First-principles data

At the r²SCAN level, Si-decorated Σ11 (113)[1-10] STGB of FCC Cu (taking the place of copper atoms, 4.72 solute atoms per square nanometre) shows a min. Si-Cu interatomic distance, d_min of 2.37 angstrom, a Si solute Bader net charge of 0.11 e and a GB expansion along the plane normal, referenced to the clean GB of 0.04 angstrom.